{"formula": "trigonal NaSnGaF6", "sg": "P3", "xc": "r2SCAN+rVV10", "softest optical mode frequency at q = 0 (negative if unstable) [cm⁻¹]": 86.21}
{"formula": "tetragonal BaPdSnSi2", "sg": "I4mm", "xc": "hybrid DFT (HSE06)", "D(E) averaged from about 0.2 eV below to about 0.2 eV above EF [states/eV per atom]": 0.309, "VRH shear modulus G [GPa]": 40.84, "VRH-averaged elastic modulus E [GPa]": 103.7, "stiffness matrix element C11 [GPa]": 126.6, "stiffness matrix element C12 [GPa]": 51.33, "stiffness matrix element C13 [GPa]": 50.46}
{"formula": "cubic RhPdCuAl", "sg": "F-43m", "case": "pressure: 6 GPa", "xc": "DFT (PBEsol)", "remark": "without LO-TO splitting", "highest-frequency Γ mode without LO–TO splitting [cm⁻¹]": 307}
{"formula": "tetragonal HfAu5Al4", "sg": "P4/mmm", "xc": "vdW-DF2", "D(E) averaged from about 0.2 eV below to about 0.2 eV above EF [states/eV per atom]": 0.513}
{"formula": "orthorhombic Hf3Zr2TiSn2", "sg": "Fmmm", "xc": "r2SCAN+SOC", "mean atomic volume [A^3/atom]": 21}
{"formula": "Mn3ZnC", "sg": "Pm-3m", "case": "-2.4% biaxial strain in the (110) plane", "measured": "unstrained Mn3ZnC (cubic perovskite, Pm-3m): saturation moment per atom 0.942 μB (ferromagnetic cubic phase, extrapolated from 231 K)", "xc": "r2SCAN+SOC", "net magnetization [Bohr magnetons per atom]": 1.9}
{"formula": "Ni2GeS4", "sg": "I-42m", "xc": "hybrid DFT (HSE06)", "remark": "doubtful: it includes the strain energy of another functional's geometry", "ΔEf [eV/atom]": -0.2}
{"formula": "rhombohedral TaSe2H", "sg": "R3m", "xc": "PET-OMAD-S+D3(BJ) (machine-learned potential)", "stiffness matrix element C44 [GPa]": 14.38, "Voigt-Reuss-Hill Poisson ratio ν_VRH": 0.264}
{"formula": "tetragonal iron digermanide", "sg": "I4/mcm", "case": "-0.8% [001] uniaxial strain", "xc": "PET-OMat-S (machine-learned potential)", "E_strained − E_unstrained [meV per atom]": 0.756, "applied uniaxial stress (σ > 0 for tension) [GPa]": -2.008}
{"formula": "monoclinic Pb5C4Ge", "sg": "Cm", "xc": "DFT (LDA)", "ΔEf [eV/atom]": 1.3}
{"formula": "trigonal CdHgZn2Se4", "sg": "P3m1", "case": "pressure: 6 GPa", "xc": "Stillinger-Weber (force field)", "softest optical mode frequency at q = 0 (negative if unstable) [cm⁻¹]": 44.31}
{"formula": "Ag3In", "sg": "P63/mmc", "case": "on the lattice of Pd3In", "xc": "r2SCAN+rVV10", "theoretical energy gap [eV]": 0.0}